Calculated properties

| Formula | Space group | Case | Theory | Remark | Result |
|---|---|---|---|---|---|
| Cu (copper) | Fm-3m, cubic | brittle cleavage along a (111) sheet of Al solutes occupying Cu lattice sites, 1 Al per 2 primitive in-plane unit cells (planar density 9.04 × 10¹⁴ cm⁻²), electrically neutral cell, fracture plane between layers initially 2.06 Å apart | RPBE on rescaled r2SCAN geometries | not checked against measurements | rigid ΔW_sep per Al atom (doped minus pure crystal) -0.14 eV; peak cohesive stress in unrelaxed cleavage, approximated by the stress at r2SCAN's peak-stress opening 16.5 GPa; relative change in maximum cleavage stress with respect to the pristine crystal, estimated at the separation where the r²SCAN traction peaks -4.6 % |
| gaseous SiMe2 | - | name: dimethylsilicon | binary-encounter-Bethe (BEB) theory on G0W0 levels//ωB97X-D3(BJ) | not checked against measurements | ⟨σ_ion v⟩ for Maxwellian electrons at kT_e = 2 eV 5.8e-16 m³/s; ⟨σ_ion v⟩ for Maxwellian electrons at kT_e = 3 eV 3.6e-15 m³/s; ⟨σ_ion v⟩ for Maxwellian electrons at kT_e = 5 eV 1.9e-14 m³/s; ⟨σ_ion v⟩ for Maxwellian electrons at kT_e = 10 eV 8.6e-14 m³/s |
| oxygen vacancy with an added fluorine atom near the interface of orthorhombic HfO2(100) deposited on amorphous SiO2 | - | d = 0.3 Å from interface 1, in the o-HfO2 region | HSE | one site in one model; not checked against measurements | binding energy (positive if bound) relative to interstitial F 6.0 Å into the amorphous SiO2 (Fermi level at the VBM of orthorhombic HfO2) 3.34 eV; binding energy (positive if bound) relative to interstitial F 6.0 Å into the amorphous SiO2 (Fermi level at mid-gap of orthorhombic HfO2) 3.34 eV; binding energy (positive if bound) relative to interstitial F 6.0 Å into the amorphous SiO2 (Fermi level at the CBM of orthorhombic HfO2) -3.06 eV |
| fluorinated monoclinic HfO2(001), with 7.6 bridging F per nm² | - | C atom (in C2H5O; bonded to 2 H, O and C) of reacted Si(OEt)4 (split into C6H15O3Si (on Hf and O) and C2H5O (on Hf)), coverage 0.95 per nm² | r2SCAN ΔSCF on r2SCAN+rVV10 geometries | not checked against measurements; one of several forms of this termination; the surface is metastable, as it has a lower form; other products may be lower | C 1s binding energy shift relative to the C bonded to 2 H, O and C in Si(OEt)4 vapor -0.51 eV; initial-state part of the C 1s shift (relative to C bonded to 2 H, O and C in gaseous Si(OEt)4) 0.70 eV; final-state (screening) part of the C 1s shift (relative to C bonded to 2 H, O and C in gaseous Si(OEt)4) -1.21 eV |
| Si(110), with one H on each top Si atom | - | etch step (*Si)SiCl3 → *SiCl + SiCl2(g) (SiCl2 leaving; once the site has reacted with 2 HCl), 1.25 nm² cell | rev-vdW-DF2//r2SCAN+rVV10 | r2SCAN+rVV10 missed its lab check on desorption; may include the relief of strain in an etched pit; other bonds change too | E_des of the gaseous product 0.40 eV |
| a-In–Ga–Zn–O with cation ratio In:Ga:Zn = 4:1:1 | - | H on metal at interstitial H (charge -1) | r²SCAN | such values missed their lab check, which had only other elements; a learned potential made the glass; some sites aren't minima in HSE06; some sites include a lasting rearrangement of the glass; most sites probably have a lower form | mean ²H abs(C_Q), 10 sites bonded to 1 In and 1 Zn 0.059 MHz |
| vacuum-separated Hf0.5Zr0.5O2 (111) slab containing 6 cation layers and constructed from the monoclinic structure (space group P21/c) | - | Hf and Zr in alternate planes, bare, doped with 1 La for Hf and 1 interstitial H per 49 Å² cell, dopants in the outermost cation layer | r2SCAN on r2SCAN+rVV10 geometries | the same calculation in r2SCAN+rVV10 missed its lab check | E_seg vs. slab center (negative favors segregation) -2.789 eV per La |
| wurtzite Al0.67Sc0.33N(0001) film sandwiched between two Pt(111) electrodes under short-circuit boundary conditions | - | 8 cation planes thick, ordered alloy with zigzag chains of the rarer cation, fcc Pt strained to fit the film, abrupt single-domain model, with Nb in place of the metal of the electrode's first plane at its top interface, polarized away from the top interface, planes counted from the interface that the polarization points away from | r2SCAN+rVV10 | not checked against measurements; an electrode reconstructed | layer-resolved density of states at E_F for cation layer 1 0.035 per eV per cation; layer-resolved density of states at E_F for cation layer 2 0.0044 per eV per cation; layer-resolved density of states at E_F for cation layer 3 0.00044 per eV per cation; layer-resolved density of states at E_F for cation layer 4 5.8e-05 per eV per cation; layer-resolved density of states at E_F for cation layer 5 0.00019 per eV per cation; layer-resolved density of states at E_F for cation layer 6 0.00045 per eV per cation |
| the reaction Ru(CO)4* → Ru(CO)3* + CO* on Al-terminated RuAl(100) precovered with 1.9 CH3CH(CH2)CH3 per nm² | - | 1.07 nm² cell | r2SCAN+rVV10//rev-vdW-DF2 | the same calculation in rev-vdW-DF2 missed its lab check on clean surfaces' barriers; an adsorbed state may be short-lived; it may split as it lands; the top lies below the separated reactants or products | activation energy from the adsorbed reactant -0.04 eV |
| Si-O bond breaking by H3PO4(aq) plus H3O⁺(aq) in SiO2 modeled as a Si(OH)2F-OSiH3 cluster | - | 3 additional explicit water molecules, 1 M preassociated etchant, associative pathway | ωB97M-V/SMD//B3LYP-D4 | this method missed its lab check | relative electronic energy of the pre-reactive complex (separated reactants set to zero) -45.0 kJ mol⁻¹; ΔE_elec of TS1 (Si-O formation) vs. separated reactants -36.2 kJ mol⁻¹; E_el(TS2, 2 H transfers) − E_el(separated reactants) -8.6 kJ mol⁻¹; relative electronic energy of the second intermediate (adduct, separated reactants set to zero) -12.9 kJ mol⁻¹; electronic energy ΔE of the third TS (rupture of the Si–O bond) measured from the isolated reactants -15.0 kJ mol⁻¹ |
| gas-phase ligand exchange NbH3Cp2 + AlCl3 → NbH3CpCl + AlCpCl2 | - | - | PBE0-D3(BJ)//ωB97X-D3(BJ) | not checked against measurements | heat of reaction ΔH at 298 K 129.0 kJ mol⁻¹ |
| amorphous Hf2Si2O5N2 | - | reaction Hf-O + HCl → Hf-Cl + H-O of one molecule with one Hf-O bond, at one 2.04 Å bond picked for a low transition state, with the attacked Hf bonded to 2 N and 3 O, and the leaving O to 3 Hf at angles of 100° and 143° to the bond | r2SCAN+rVV10 | this method missed its lab check on reaction energies; a learned potential made the glass; the search is unsure in glasses with a metal; the molecule splits at another bond first; the attacked bond doesn't fully break | ΔE_r with respect to the isolated gas molecule and the empty glass host (exothermic if < 0) -1.16 eV |